Simulation summary

compound, theory, remark, result
Im-3m Na(100) on I4/mmm Sr3Ti2O7(001), r2SCAN+rVV10, -, shortest nearest-neighbour distance across the interface 2.30 Å; potential step due to the interface dipole 1.03 eV
film of Cd(0001) on corundum-type Al₂O₃(0001), r2SCAN+rVV10, this method failed a lab check: a work of adhesion's change between two substrates, work of separation 0.810 J m⁻²
P41212 SiO2(001) on Pnma Mg2SiO4(010), r2SCAN+rVV10, -, work of separation 2.59 J m⁻²; shortest nearest-neighbour distance across the interface 1.62 Å; potential step due to the interface dipole 3.29 eV
Pt₃Sn(111)/ML MoSSe (S side down) contact, r2SCAN+rVV10, -, energy per unit area to separate the interface into unrelaxed slabs 1.06 J m⁻²; vertical distance between the monolayer and the surface 2.51 Å; WF of the contact 5.22 eV; vacuum level shift on adding the 2D layer -0.835 eV